DFT results

gaseous Re(O)H, name: hydridooxorhenium / ωB97M-V//ωB97X-D3(BJ) (remark: the singlet is spin-contaminated, so the true gap is probably about twice this; a ground state's spin is unsure) / E(singlet) − E(triplet) 0.23 eV
ideal flat LaSi2(100) surface in the ThSi2-type phase, free of adsorbates, smallest surface unit cell / r2SCAN + Boltzmann transport (remark: this method missed its lab check on pure metals; a lower electronic state was found but not used) / 1 - p (0 for a specular surface) 0.468 / direction-averaged (ρ − ρ_bulk)·d per surface of a thick film 12.87 μΩ cm nm / thickness-normalized surface resistivity contribution, Δρ·t per surface, thick film, [010] current direction 8.81 μΩ cm nm / thickness-normalized surface resistivity contribution, Δρ·t per surface, thick film, [001] current direction 16.95 μΩ cm nm / fraction of drift momentum lost in electron scattering, 1 - p, before relaxation (0 if specular) 0.521 / surface-scattering contribution to the resistivity–thickness product per surface, thick-film limit, for fully diffuse scattering (p = 0) 27.47 μΩ cm nm
gaseous MoCl3(NEtMe)⁻, quartet, anion of: trichloro(ethylmethylamido)molybdenum / ωB97X-D3(BJ) / largest ∠Cl–Mo–N 125 °
reaction Ru(EtCp)2* → Ru(cyclo[C(CH2CH3)CCHCHCH])(EtCp)* + H* on Ru(10-15) / RPBE//rev-vdW-DF2 (remark: this method puts whole depositions too far uphill) / reaction energy with each species adsorbed separately -2.36 eV